Calculated properties

Q: What does r2SCAN give for Cu$_{3}$Ga$_{2}$Li$_{3}$ (space group R3m)?
A: The bulk resistivity at room temperature is 8 μΩ cm.

Task: estimate the r2SCAN result for NaAuIn2 (space group Cmcm).
Answer: bulk resistivity at room temperature 18 μΩ cm

Q: What does r2SCAN give for Ag$_{3}$Ba$_{3}$Zn (space group Cmcm)?
A: The bulk resistivity at room temperature is 141 μΩ cm.

Q: What does r2SCAN give for Y4As3S (space group I4/mmm)?
A: The bulk resistivity at room temperature is 18 μΩ cm.

Q: What does r2SCAN give for Dy$_{6}$IrSe$_{5}$ (space group C2/m)?
A: The bulk resistivity at room temperature is 128 μΩ cm.

Task: estimate the r2SCAN result for CoIn$_{5}$Sm (space group P4/mmm).
Answer: bulk resistivity at room temperature 13 μΩ cm

Task: estimate the r2SCAN result for HfN$_{3}$Ti$_{2}$ (space group Immm).
Answer: bulk resistivity at room temperature 23 μΩ cm

Task: estimate the PBEsol result for HoPtSi (space group Pnma).
Answer: bulk resistivity at room temperature 34 μΩ cm

Q: What does r2SCAN give for K3Pt4Cd4 (space group I-43m)?
A: The bulk resistivity at room temperature is 35 μΩ cm.

Q: What does r2SCAN give for Ag$_{5}$Cd$_{5}$Sr$_{2}$ (space group Pmmm)?
A: The bulk resistivity at room temperature is 13 μΩ cm.

Task: estimate the r2SCAN result for PdY (space group Pnma).
Answer: bulk resistivity at room temperature 27 μΩ cm

Q: What does PBEsol give for CaPb$_{6}$Sn$_{2}$ (space group Immm)?
A: The bulk resistivity at room temperature is 66 μΩ cm.

Q: What does r2SCAN give for InPd$_{2}$Se$_{3}$ (space group P$\bar{3}$m1)?
A: The bulk resistivity at room temperature is 62 μΩ cm.

Task: estimate the r2SCAN result for monoclinic C$_{2}$Th.
Answer: bulk resistivity at room temperature 11 μΩ cm
Experimentally, it has a resistivity of 30 μΩ cm (298 K, 1.07% free carbon).

Task: estimate the r2SCAN result for Ca$_{2}$Pd$_{2}$Sn (space group C2/c).
Answer: bulk resistivity at room temperature 42 μΩ cm

Task: estimate the r2SCAN result for Ca$_{3}$Pd$_{7}$Si$_{4}$ (space group C2/m).
Answer: bulk resistivity at room temperature 46 μΩ cm

Task: estimate the r2SCAN result for C$_{3}$Hf$_{2}$Ti (space group P$\bar{3}$m1).
Answer: bulk resistivity at room temperature 14 μΩ cm

Q: What does r2SCAN give for YPt8P2 (space group C2/m)?
A: The bulk resistivity at room temperature is 33 μΩ cm.

Task: estimate the r2SCAN result for CGeHf$_{3}$ (space group Cmcm).
Answer: bulk resistivity at room temperature 28 μΩ cm

Q: What does r2SCAN give for Ti6C3O2 (space group C2/m)?
A: The bulk resistivity at room temperature is 29 μΩ cm.

Q: What does r2SCAN give for OZnZr$_{3}$ (space group Cmcm)?
A: The bulk resistivity at room temperature is 55 μΩ cm.

Task: estimate the r2SCAN result for Y5Pd2Al3 (space group Cmcm).
Answer: bulk resistivity at room temperature 128 μΩ cm

Task: estimate the PBEsol result for Hf2NiGa3 (space group R-3m).
Answer: bulk resistivity at room temperature 35 μΩ cm

Q: What does r2SCAN give for FN$_{2}$Ti$_{2}$ (space group I4/mmm)?
A: The bulk resistivity at room temperature is 39 μΩ cm.